formula, space group, system, method, remark, result
Ni₄Pt₇, "P-1, #2", -, PBEsol+SOC, -, total magnetic moment per atom 0.37 μ_B/atom
Ir₄LaGe₆, "I-42m, #121", -, DFT (LDA), doubtful: it includes the strain energy of another functional's geometry, E_form -0.51 eV per atom
CdNiF4, Cmmm, "(010) surface, 10.4 Å film", PET-OMat-S (machine-learned potential), -, specific surface energy 0.49 J/m^2
InSc₂N₃, "Cmcm, #63", -, hybrid DFT (HSE06), -, calculated widest band gap in the vicinity of the Fermi level 1.758 eV; calculated energy of the lowest unoccupied state relative to the highest occupied state 1.758 eV
InAlSe2, C2/c, "(001) surface, 12.3 Å film", DFT (LDA), doubtful: it includes the strain energy of another functional's geometry, specific surface energy 0.54 J/m^2
MoNa₂Cl₄F₂, "C2/m, #12", -, DFT (r2SCAN), -, V/N 20.4 Å³/atom
Ag2CdGeSe3Te, Cm, "(010) surface, 12.6 Å film", HISS, -, calculated bandgap 1.98 eV
Sn₄GeSSe₉, "P1, #1", "Sᵢ[0] defect, 30-atom supercell, referenced to the pure elements", rVV10, -, E_form 0.71 eV
FeRbCs₂F₆(110) surface, "Fm-3m, #225", film thickness 9.7 Å, DFT (r2SCAN), -, largest on-site spin moment 4.173 μB
NiPd₂SiGe₃, "Cm, #8", -, DFT (PBEsol), -, calculated bandgap 0.00 eV
clinopyroxene FeCaGe₂O₆(001) surface, -, film thickness 10.4 Å, DFT (PBEsol), -, total magnetic moment per atom 0.40 μ_B/atom
BaLa2Co, R3m, "Ru substituting for Co, 1 in 7", hybrid DFT (HSE06), -, substitution energy E_sub -1.28 eV
Ga₄In₂P₃Sb₃, "P3m1, #156", "V_In[0] defect (next to 3 P and 1 Sb), 48-atom supercell", DFT (r2SCAN), -, mean radial shift ⟨Δr⟩ of the defect's first neighbours (negative if inward) -0.267 Å; maximum host-atom displacement 0.479 Å
ZnCa₃O, "R-3m, #166", "N_O defect, substitution level 1/7", hybrid DFT (HSE06), -, substitution energy E_sub 3.53 eV
NbZr₄C₄, -, "thin (001)-oriented layer, about 9 Å thick, orientation given in the ordered crystal's axes, with silicon in place of the outermost carbon", DFT (PBEsol), -, electron work function 4.52 eV
ZrSc₂N₃(001) surface, "Immm, #71", film thickness 9.5 Å, MS-B86bl, doubtful: it includes the strain energy of another functional's geometry, specific surface energy 2.59 J/m^2
K5LiSbAs, R3m, -, WC, -, E_form -0.48 eV per atom
Nb5Mo7Pt2Al2, Pm, "neutral Mo-on-Al antisite (next to 7 Mo and 5 Nb), 32-atom cell", HSE12s, -, DOS within ~0.4 eV of E_F 0.714 states/eV per atom
InAu₂Hf₂, "P4₂/mnm, #136", -, MACE-MPA-0 (machine-learned potential), -, G_Hill 40.36 GPa; modulus of elasticity (Hill average) 110.0 GPa; C11 169.3 GPa; C12 104.2 GPa; C13 114.2 GPa; C33 200.0 GPa
L10 NiCo(110) surface, "P4/mmm, #123", film thickness 6.9 Å, DFT (LDA), -, total magnetic moment per atom 1.18 μ_B/atom
La2WN4, Fddd, "(001) surface, 6.6 Å film", DFT (PBEsol), -, valence band maximum below the vacuum level 4.97 eV
CdAg₂I₄, "I-42m, #121", -, DFT (r2SCAN), -, length of lattice vector a 6.516 Å; c-axis lattice parameter 12.71 Å
W₂Ta₃N₅, "Amm2, #38", "V_Ta[0] defect (site 3 of 3), 50-atom supercell, referenced to the pure elements", DFT (r2SCAN), -, E_form 0.71 eV
Al₂Lu₆N, "Fm-3m, #225", -, PET-OMAD-S (machine-learned potential), -, E_form -0.60 eV per atom
MgScNi, Cmcm, "(001) surface, 9.4 Å film", hybrid DFT (HSE06), doubtful: it includes the strain energy of another functional's geometry, specific surface energy 1.31 J/m^2
CrInBF₆, "P1, #1", -, DFT (r2SCAN), -, calculated bandgap 1.87 eV
Ga₅ZnLa₆, "Immm, #71", -, DFT (PBEsol), -, DOS within ~0.4 eV of E_F 0.775 states/eV per atom
PtZrSSe₃, "Cm, #8", "ultrathin sheet, layer count 2", PET-OMat-S+D3(BJ) (machine-learned potential), -, cleavage energy E_cl 0.46 J/m^2
IrRb₄O₄, "C2/m, #12", "V_Rb[0] defect (4-fold site), 36-atom supercell, referenced to the pure elements", hybrid DFT (HSE06), doubtful: it includes the strain energy of another functional's geometry, E_form 2.03 eV
AlIn₃P₂As₂, "P3m1, #156", "P_Al[0] defect, 32-atom supercell, referenced to the pure elements", MACE-MPA-0 (machine-learned potential), -, E_form 2.18 eV
AlAu, "P-6m2, #187", "In_Al defect, x_In = 5.56%", DFT (r2SCAN), -, length of lattice vector a 3.945 Å; c-axis lattice parameter 2.798 Å; average distance from the dopant site to its 8 nearest neighbors 2.812 Å; atomic volume change ΔΩ/Ω_0 1.301 %
Al₄Ni₂PtIr(100) surface, "I4mm, #107", film thickness 10.1 Å, OFR2, -, electron work function 4.84 eV